{"formula": "cubic boron phosphide", "case": "interstitial Co, charge +1, 2 unpaired electrons", "xc": "hybrid DFT (HSE06)", "remark": "from a small supercell, whose images affect the defect strongly", "shortest Co–B distance around Co (×4) [Å]": 2.04, "force constant k of the Co–B stretch (4 nearest B atoms) [eV/Å²]": 5.7, "shortest Co–P distance around Co (×6) [Å]": 2.34, "force constant k of the Co–P stretch (6 nearest P atoms) [eV/Å²]": 5.4}